DFT results

crystal  symmetry  case  functional  remark  result
titanium aluminide  P$\bar{6}$m2, hexagonal  (0001)-plane biaxial strain: +3%  PET-OMat-S (machine-learned potential)  without LO-TO splitting  highest optical phonon frequency at Γ 335 cm-1
iron monoantimonide  P6$_{3}$/mmc, hexagonal  ferromagnetic  GGA-PBE  -  average DOS within approximately ±0.4 eV of the Fermi level 0.974 states/eV per atom; electron spin polarization in an energy window around E$_{F}$ -42.63 %; largest local magnetic moment (spin contribution) 1.395 μB
magnesium dititanate  Pmmn, orthorhombic  -  SevenNet-l3i5 (machine-learned potential)  -  energy relative to the Cmcm phase 138.6 meV per atom
Y$_{2}$GeSiO$_{7}$  Cm, monoclinic  (010)-plane biaxial strain: +1%  GW (G0W0@PBE)  -  theoretical bandgap 6.48 eV